r2SCAN run on Zn2Si2As3P [C2], (101) surface finished: surface energy = 0.85 J/m²
r2SCAN run on orthorhombic Pt1 Sc1 Si2 [Pnma, No. 62], (011) facet finished: surface energy = 1.61 J/m²
the study of a defect in DD-RSH-CAM (with r2SCAN+rVV10's lattice and size correction) run on Ag3InGa2Se6 [I-4], interstitial Zn finished: defect's donor level by DD-RSH-CAM, below the conduction-band bottom = 0.17 eV, defect's deepest level by DD-RSH-CAM, from the nearer band edge = 0.17 eV
r2SCAN run on hexagonal Cu3Ge (copper germanide) [P6_3/mmc, No. 194] finished: net magnetic moment = 0.00 μB per atom
r2SCAN+rVV10 run on orthorhombic I1 S1 Y1 [Pmmn, No. 59], (001) facet finished: ionization potential = 6.89 eV
HSE06 run on KCaP3O9 [P-6c2] finished: computed band gap = 7.04 eV
r2SCAN+U+rVV10 run on orthorhombic MgSeO4 (magnesium selenate) [Cmcm, No. 63], (011) facet finished: surface energy = 0.74 J/m²
r2SCAN run on monoclinic Ca3 Li4 N6 Si2 [C2/m, No. 12] finished: formation energy = -1.16 eV per atom
HSE06 run on orthorhombic Bi1 Gd1 S3 [Pnma, No. 62] finished: computed least direct gap = 2.51 eV
r2SCAN run on cubic Hg2 Mg1 Y1 [Fm-3m, No. 225], (110) facet finished: adsorption energy of OH by r2SCAN = -1.84 eV, adsorption energy of Cl by r2SCAN = -2.33 eV, adsorption energy of Cl less that of OH by r2SCAN = -0.486 eV
r2SCANh run on Sr24W7AsO48 [P-1] finished: volume = 14.1 Å³ per atom
r2SCAN run on A15 niobium-germanium, (211) facet (remark: on (211), with the saddle 0.64 eV below the gas) finished: barrier to splitting gaseous H2O in r2SCAN = 0.00 eV
G₀W₀@r2SCAN run on hexagonal lanthanum(III) oxide finished: computed band gap by G0W0 = 5.76 eV [expt.: band gap = 6.0 eV]
r2SCAN+rVV10 run on tetragonal Ge1 Hg1 Li2 Se4 [I-42m, No. 121] finished: density = 5.18 g/cm³, energy above competing phases = -2 meV/atom, cohesive energy = 3.10 eV/atom [expt.: Ge1 Hg1 Li2 Se4 (orthorhombic, Pmn21): density = 5.119 g/cm³ (calculated from X-ray cell)]
r2SCAN+rVV10 run on cubic Ca1 Li1 Sb1 [F-43m, No. 216] finished: formation energy = -0.94 eV per atom
r2SCAN run on Hf2NiAl3 [R-3m], (01-12) surface, no spin finished: surface energy = 2.13 J/m²